First-principles data

Compound  Space group  Case  Method  Result
TaMoRuPt  Pmmm, orthorhombic  -  PET-MAD-S 1.6 (machine-learned potential)  shear modulus (Hill average) 122.8 GPa; Young's modulus (Hill average) 316.9 GPa; Poisson's ratio (Hill average) 0.290; longitudinal speed of sound in a polycrystal 5.175 km/s; transverse speed of sound in a polycrystal 2.813 km/s; elastic Debye temperature 376.1 K
LaGa₂Cu₃O₆  C2/m, monoclinic  -  r2SCANh  calculated band gap 2.32 eV
cotunnite HfO₂  Pnma, orthorhombic  biaxially strained by +2.4% in the (001) plane, cell otherwise fixed  r²SCAN  energy relative to the unstrained cell 19.59 meV/atom; mean in-plane stress, positive in tension 12.39 GPa
NaLiCuPS₄  I4̄, tetragonal  +0.8% biaxial strain parallel to (001)  PBEsol  energy relative to the unstrained cell 0.298 meV/atom; mean in-plane stress, positive in tension 0.311 GPa